Compound & Space group & Method & Result \\
\hline
Co$_{3}$Ir & Imm2 & r2SCAN & magnetisation 1.48 T; spin polarisation at Fermi level -37 % \\
Rb2Ni3F8 & C2/m & r2SCAN+U & magnetisation 0.34 T \\